Relaxed structures from a DFT study of ZnS (P63mc); wurtzite structure, in shear on (0001) along [1-100]

They can include metastable forms, forms that only their symmetry keeps from distorting, and reference structures, such as a clean host or a free molecule. Many lattices were held, and may come from another functional.

The crystal (ZnS), relaxed in r2SCAN with its shear strain held at 1.4% and its other strains free:
{"group": "Cm", "cell": {"a": 6.596, "b": 3.808, "c": 6.251, "beta": 90.8}, "sites": [["S", "2a", 0.1661, 0.5, 0.3756], ["S", "2a", 0.3326, 0, 0.8755], ["Zn", "2a", 0.1673, 0.5, 0.0015], ["Zn", "2a", 0.3341, 0, 0.5014]]}

The crystal (ZnS), relaxed in r2SCAN with its shear strain held at 3.5% and its other strains free:
{"group": "Cm", "cell": {"a": 6.59, "b": 3.81, "c": 6.255, "beta": 92.0}, "sites": [["S", "2a", 0.1688, 0.5, 0.1246], ["S", "2a", 0.3345, 0, 0.6245], ["Zn", "2a", 0.1649, 0.5, 0.4985], ["Zn", "2a", 0.3319, 0, 0.9984]]}

The crystal (ZnS), relaxed in r2SCAN with its shear strain held at 7% and its other strains free:
{"group": "Cm", "cell": {"a": 6.574, "b": 3.815, "c": 6.267, "beta": 94.0}, "sites": [["S", "2a", 0.1715, 0.5, 0.1249], ["S", "2a", 0.3349, 0, 0.6247], ["Zn", "2a", 0.1629, 0.5, 0.4981], ["Zn", "2a", 0.3307, 0, 0.9982]]}

The crystal (ZnS), relaxed in r2SCAN with its shear strain held at 10.5% and its other strains free:
{"group": "Cm", "cell": {"a": 6.548, "b": 3.824, "c": 6.285, "beta": 95.99}, "sites": [["S", "2a", 0.1756, 0.5, 0.1256], ["S", "2a", 0.3341, 0, 0.6249], ["Zn", "2a", 0.1603, 0.5, 0.4976], ["Zn", "2a", 0.33, 0, 0.9978]]}

The crystal (ZnS), relaxed in r2SCAN with its shear strain held at 14% and its other strains free:
{"group": "Cm", "cell": {"a": 6.514, "b": 3.835, "c": 6.309, "beta": 97.97}, "sites": [["S", "2a", 0.1806, 0.5, 0.1268], ["S", "2a", 0.3325, 0, 0.6249], ["Zn", "2a", 0.1571, 0.5, 0.4968], ["Zn", "2a", 0.3298, 0, 0.9975]]}

The crystal (ZnS), relaxed in r2SCAN with its shear strain held at 17.5% and its other strains free:
{"group": "Cm", "cell": {"a": 6.472, "b": 3.848, "c": 6.34, "beta": 99.94}, "sites": [["S", "2a", 0.1868, 0.5, 0.1283], ["S", "2a", 0.3299, 0, 0.625], ["Zn", "2a", 0.1532, 0.5, 0.4956], ["Zn", "2a", 0.33, 0, 0.9971]]}

The crystal (ZnS), relaxed in r2SCAN with its shear strain held at 21% and its other strains free:
{"group": "Cm", "cell": {"a": 6.427, "b": 3.862, "c": 6.372, "beta": 101.89}, "sites": [["S", "2a", 0.1942, 0.5, 0.1303], ["S", "2a", 0.3264, 0, 0.6249], ["Zn", "2a", 0.1487, 0.5, 0.4942], ["Zn", "2a", 0.3307, 0, 0.9966]]}

The crystal (ZnS), relaxed in r2SCAN with its shear strain held at 24.5% and its other strains free:
{"group": "Cm", "cell": {"a": 6.382, "b": 3.875, "c": 6.407, "beta": 103.83}, "sites": [["S", "2a", 0.2024, 0.5, 0.1329], ["S", "2a", 0.3223, 0, 0.6245], ["Zn", "2a", 0.1435, 0.5, 0.4924], ["Zn", "2a", 0.3318, 0, 0.9962]]}

The crystal (ZnS), relaxed in r2SCAN with its shear strain held at 28% and its other strains free:
{"group": "Cm", "cell": {"a": 6.346, "b": 3.882, "c": 6.446, "beta": 105.76}, "sites": [["S", "2a", 0.2118, 0.5, 0.1358], ["S", "2a", 0.3173, 0, 0.624], ["Zn", "2a", 0.1368, 0.5, 0.4904], ["Zn", "2a", 0.3341, 0, 0.9958]]}

The crystal (ZnS), relaxed in r2SCAN with its shear strain held at 31.5% and its other strains free:
{"group": "Cm", "cell": {"a": 6.325, "b": 3.877, "c": 6.489, "beta": 107.66}, "sites": [["S", "2a", 0.2227, 0.5, 0.1391], ["S", "2a", 0.3115, 0, 0.6233], ["Zn", "2a", 0.1276, 0.5, 0.4882], ["Zn", "2a", 0.3382, 0, 0.9953]]}

The crystal (ZnS), relaxed in r2SCAN with its shear strain held at 35% and its other strains free:
{"group": "Cm", "cell": {"a": 6.353, "b": 3.847, "c": 6.545, "beta": 109.53}, "sites": [["S", "2a", 0.1986, 0.5, 0.3788], ["S", "2a", 0.2607, 0, 0.8588], ["Zn", "2a", 0.1494, 0.5, 0.0045], ["Zn", "2a", 0.3914, 0, 0.512]]}

The crystal (ZnS), relaxed in r2SCAN with its shear strain held at 33.25% and its other strains free:
{"group": "Cm", "cell": {"a": 6.325, "b": 3.869, "c": 6.515, "beta": 108.6}, "sites": [["S", "2a", 0.2286, 0.5, 0.1406], ["S", "2a", 0.3085, 0, 0.6228], ["Zn", "2a", 0.1217, 0.5, 0.4874], ["Zn", "2a", 0.3411, 0, 0.9952]]}

The crystal (ZnS), relaxed in r2SCAN with its shear strain held at 30.15% and its other strains free:
{"group": "Cm", "cell": {"a": 6.329, "b": 3.881, "c": 6.474, "beta": 106.92}, "sites": [["S", "2a", 0.2178, 0.5, 0.1377], ["S", "2a", 0.3143, 0, 0.6237], ["Zn", "2a", 0.1321, 0.5, 0.4892], ["Zn", "2a", 0.3358, 0, 0.9954]]}

The crystal (ZnS), relaxed in PBEsol with its shear strain held at 1.4% and its other strains free:
{"group": "Cm", "cell": {"a": 6.555, "b": 3.784, "c": 6.212, "beta": 90.8}, "sites": [["S", "2a", 0.1661, 0.5, 0.3756], ["S", "2a", 0.3326, 0, 0.8756], ["Zn", "2a", 0.1673, 0.5, 0.0014], ["Zn", "2a", 0.334, 0, 0.5014]]}

The crystal (ZnS), relaxed in PBEsol with its shear strain held at 3.5% and its other strains free:
{"group": "Cm", "cell": {"a": 6.549, "b": 3.786, "c": 6.215, "beta": 92.0}, "sites": [["S", "2a", 0.1687, 0.5, 0.1245], ["S", "2a", 0.3345, 0, 0.6245], ["Zn", "2a", 0.1649, 0.5, 0.4985], ["Zn", "2a", 0.3319, 0, 0.9985]]}

The crystal (ZnS), relaxed in PBEsol with its shear strain held at 7% and its other strains free:
{"group": "Cm", "cell": {"a": 6.533, "b": 3.791, "c": 6.226, "beta": 94.0}, "sites": [["S", "2a", 0.1718, 0.5, 0.1249], ["S", "2a", 0.3347, 0, 0.6247], ["Zn", "2a", 0.1626, 0.5, 0.4982], ["Zn", "2a", 0.3309, 0, 0.9983]]}

The crystal (ZnS), relaxed in PBEsol with its shear strain held at 10.5% and its other strains free:
{"group": "Cm", "cell": {"a": 6.507, "b": 3.8, "c": 6.243, "beta": 96.0}, "sites": [["S", "2a", 0.1759, 0.5, 0.1257], ["S", "2a", 0.334, 0, 0.6249], ["Zn", "2a", 0.1598, 0.5, 0.4975], ["Zn", "2a", 0.3302, 0, 0.998]]}

The crystal (ZnS), relaxed in PBEsol with its shear strain held at 14% and its other strains free:
{"group": "Cm", "cell": {"a": 6.473, "b": 3.811, "c": 6.266, "beta": 97.98}, "sites": [["S", "2a", 0.1811, 0.5, 0.1268], ["S", "2a", 0.3324, 0, 0.6249], ["Zn", "2a", 0.1564, 0.5, 0.4967], ["Zn", "2a", 0.3301, 0, 0.9976]]}

The crystal (ZnS), relaxed in PBEsol with its shear strain held at 17.5% and its other strains free:
{"group": "Cm", "cell": {"a": 6.431, "b": 3.826, "c": 6.292, "beta": 99.95}, "sites": [["S", "2a", 0.1876, 0.5, 0.1285], ["S", "2a", 0.3297, 0, 0.6248], ["Zn", "2a", 0.1523, 0.5, 0.4954], ["Zn", "2a", 0.3304, 0, 0.9972]]}

The crystal (ZnS), relaxed in PBEsol with its shear strain held at 21% and its other strains free:
{"group": "Cm", "cell": {"a": 6.386, "b": 3.841, "c": 6.32, "beta": 101.91}, "sites": [["S", "2a", 0.1953, 0.5, 0.1307], ["S", "2a", 0.326, 0, 0.6245], ["Zn", "2a", 0.1474, 0.5, 0.4938], ["Zn", "2a", 0.3313, 0, 0.9969]]}

The crystal (ZnS), relaxed in PBEsol with its shear strain held at 24.5% and its other strains free:
{"group": "Cm", "cell": {"a": 6.341, "b": 3.855, "c": 6.349, "beta": 103.87}, "sites": [["S", "2a", 0.2042, 0.5, 0.1336], ["S", "2a", 0.3214, 0, 0.6239], ["Zn", "2a", 0.1415, 0.5, 0.4919], ["Zn", "2a", 0.3328, 0, 0.9966]]}

The crystal (ZnS), relaxed in PBEsol with its shear strain held at 31.5% and its other strains free:
{"group": "Cm", "cell": {"a": 6.282, "b": 3.857, "c": 6.415, "beta": 107.76}, "sites": [["S", "2a", 0.2261, 0.5, 0.1412], ["S", "2a", 0.31, 0, 0.6223], ["Zn", "2a", 0.124, 0.5, 0.4866], ["Zn", "2a", 0.3399, 0, 0.996]]}

The crystal (ZnS), relaxed in PBEsol with its shear strain held at 35% and its other strains free:
{"group": "Cm", "cell": {"a": 6.312, "b": 3.825, "c": 6.462, "beta": 109.66}, "sites": [["S", "2a", 0.1995, 0.5, 0.3796], ["S", "2a", 0.2578, 0, 0.8552], ["Zn", "2a", 0.1487, 0.5, 0.0039], ["Zn", "2a", 0.394, 0, 0.5154]]}

The crystal (ZnS), relaxed in PBEsol with its shear strain held at 28% and its other strains free:
{"group": "Cm", "cell": {"a": 6.303, "b": 3.862, "c": 6.379, "beta": 105.82}, "sites": [["S", "2a", 0.2146, 0.5, 0.137], ["S", "2a", 0.316, 0, 0.6231], ["Zn", "2a", 0.1338, 0.5, 0.4895], ["Zn", "2a", 0.3356, 0, 0.9963]]}

The crystal (ZnS), relaxed in RPBE with the lattice free:
{"group": "P6_3mc", "cell": {"a": 3.896, "c": 6.382}, "sites": [["S", "2b", "1/3", "2/3", 0.3759], ["Zn", "2b", "1/3", "2/3", 0.0011]]}

The crystal (ZnS), relaxed in RPBE with its shear strain held at 1.4% and its other strains free:
{"group": "Cm", "cell": {"a": 6.748, "b": 3.896, "c": 6.383, "beta": 90.8}, "sites": [["S", "2a", 0.1662, 0.5, 0.3759], ["S", "2a", 0.3327, 0, 0.8759], ["Zn", "2a", 0.1672, 0.5, 0.0011], ["Zn", "2a", 0.3339, 0, 0.5011]]}

The crystal (ZnS), relaxed in RPBE with its shear strain held at 3.5% and its other strains free:
{"group": "Cm", "cell": {"a": 6.743, "b": 3.897, "c": 6.387, "beta": 92.0}, "sites": [["S", "2a", 0.1684, 0.5, 0.1241], ["S", "2a", 0.3344, 0, 0.6241], ["Zn", "2a", 0.1652, 0.5, 0.4989], ["Zn", "2a", 0.3321, 0, 0.9989]]}

The crystal (ZnS), relaxed in RPBE with its shear strain held at 7% and its other strains free:
{"group": "Cm", "cell": {"a": 6.728, "b": 3.902, "c": 6.401, "beta": 94.0}, "sites": [["S", "2a", 0.1709, 0.5, 0.1245], ["S", "2a", 0.3346, 0, 0.6243], ["Zn", "2a", 0.1634, 0.5, 0.4986], ["Zn", "2a", 0.3311, 0, 0.9987]]}

The crystal (ZnS), relaxed in RPBE with its shear strain held at 10.5% and its other strains free:
{"group": "Cm", "cell": {"a": 6.704, "b": 3.909, "c": 6.422, "beta": 95.99}, "sites": [["S", "2a", 0.1743, 0.5, 0.1251], ["S", "2a", 0.3341, 0, 0.6245], ["Zn", "2a", 0.1614, 0.5, 0.4981], ["Zn", "2a", 0.3303, 0, 0.9983]]}

The crystal (ZnS), relaxed in RPBE with its shear strain held at 14% and its other strains free:
{"group": "Cm", "cell": {"a": 6.672, "b": 3.918, "c": 6.452, "beta": 97.96}, "sites": [["S", "2a", 0.1783, 0.5, 0.1259], ["S", "2a", 0.3329, 0, 0.6247], ["Zn", "2a", 0.1591, 0.5, 0.4974], ["Zn", "2a", 0.3297, 0, 0.9979]]}

The crystal (ZnS), relaxed in RPBE with its shear strain held at 17.5% and its other strains free:
{"group": "Cm", "cell": {"a": 6.634, "b": 3.929, "c": 6.487, "beta": 99.91}, "sites": [["S", "2a", 0.1834, 0.5, 0.1271], ["S", "2a", 0.3309, 0, 0.6248], ["Zn", "2a", 0.1563, 0.5, 0.4966], ["Zn", "2a", 0.3294, 0, 0.9975]]}

The crystal (ZnS), relaxed in RPBE with its shear strain held at 21% and its other strains free:
{"group": "Cm", "cell": {"a": 6.592, "b": 3.941, "c": 6.528, "beta": 101.85}, "sites": [["S", "2a", 0.1893, 0.5, 0.1287], ["S", "2a", 0.3281, 0, 0.6247], ["Zn", "2a", 0.153, 0.5, 0.4955], ["Zn", "2a", 0.3295, 0, 0.9971]]}

The crystal (ZnS), relaxed in RPBE with its shear strain held at 24.5% and its other strains free:
{"group": "Cm", "cell": {"a": 6.55, "b": 3.952, "c": 6.572, "beta": 103.76}, "sites": [["S", "2a", 0.1965, 0.5, 0.1306], ["S", "2a", 0.3245, 0, 0.6245], ["Zn", "2a", 0.1487, 0.5, 0.4942], ["Zn", "2a", 0.3303, 0, 0.9967]]}

The crystal (ZnS), relaxed in RPBE with its shear strain held at 28% and its other strains free:
{"group": "Cm", "cell": {"a": 6.509, "b": 3.961, "c": 6.62, "beta": 105.66}, "sites": [["S", "2a", 0.2049, 0.5, 0.1329], ["S", "2a", 0.3199, 0, 0.624], ["Zn", "2a", 0.1433, 0.5, 0.4928], ["Zn", "2a", 0.3319, 0, 0.9963]]}

The crystal (ZnS), relaxed in RPBE with its shear strain held at 31.5% and its other strains free:
{"group": "Cm", "cell": {"a": 6.488, "b": 3.956, "c": 6.67, "beta": 107.54}, "sites": [["S", "2a", 0.2156, 0.5, 0.1351], ["S", "2a", 0.3141, 0, 0.623], ["Zn", "2a", 0.1341, 0.5, 0.4918], ["Zn", "2a", 0.3363, 0, 0.9961]]}

The crystal (ZnS), relaxed in RPBE with its shear strain held at 33.25% and its other strains free:
{"group": "Cm", "cell": {"a": 6.488, "b": 3.95, "c": 6.702, "beta": 108.46}, "sites": [["S", "2a", 0.223, 0.5, 0.1355], ["S", "2a", 0.3095, 0, 0.6216], ["Zn", "2a", 0.1262, 0.5, 0.4925], ["Zn", "2a", 0.3412, 0, 0.9965]]}

The crystal (ZnS), relaxed in RPBE with its shear strain held at 32.37% and its other strains free:
{"group": "Cm", "cell": {"a": 6.484, "b": 3.955, "c": 6.686, "beta": 108.0}, "sites": [["S", "2a", 0.2188, 0.5, 0.1354], ["S", "2a", 0.3122, 0, 0.6224], ["Zn", "2a", 0.1308, 0.5, 0.492], ["Zn", "2a", 0.3382, 0, 0.9963]]}

The crystal (ZnS), relaxed in RPBE with its shear strain held at 29.92% and its other strains free:
{"group": "Cm", "cell": {"a": 6.495, "b": 3.959, "c": 6.647, "beta": 106.7}, "sites": [["S", "2a", 0.2105, 0.5, 0.1341], ["S", "2a", 0.317, 0, 0.6235], ["Zn", "2a", 0.1385, 0.5, 0.4922], ["Zn", "2a", 0.334, 0, 0.9962]]}
